Simulation summary

formula & symmetry & system & method & remark & surface energy [J m-2] \\
\hline
Pd4Pt4Bi & I4/mmm & (411) surface & r2SCAN & - & 1.45 \\
AsO5V & P21/c & (001) surface plane & r2SCAN+rVV10 & - & 0.31 \\
BRh3Sn2 & P6/mmm & (0001) surface plane & PBEsol & - & 1.37 \\
In4RuSr & Pmma & (012) surface plane & r2SCAN & - & 0.84 \\
AlB4Re2Ti3 & P63/mmc & (10-14) surface plane & r2SCAN & - & 2.73 \\
VO[BO2F(OH)] & P212121 & (001) surface & r2SCAN+U+rVV10 & - & 0.44 \\
Br12SiZr6 & R-3 & (31-42) surface plane & r2SCAN+rVV10 & - & 0.27 \\
orthorhombic BFe3 & Pnma & (210) surface plane & r2SCAN & - & 2.86 \\
O8Sr3Ta2 & C2/c & (110) surface plane & r2SCAN & - & 0.61 \\
MgBeSi2As4 & I-4 & (103) surface & r2SCAN & may be polar & 0.88 \\
Al3CrZr2 & R-3m & (02-21) surface plane & r2SCAN & - & 1.76 \\
Ba5C12K4Pt4Zn4 & P-3m1 & (0001) surface plane & r2SCAN+rVV10 & - & 0.19 \\
RhIrP & P42/mmc & (210) surface & r2SCAN & - & 2.16 \\
PrPtSn & P-62m & (10-11) surface plane & r2SCAN & - & 1.15 \\
Be4Cu2IrPt & I4/mmm & (110) surface plane & r2SCAN & - & 1.97 \\
BeSiZr & P63/mmc & (10-12) surface plane & r2SCAN & - & 2.07 \\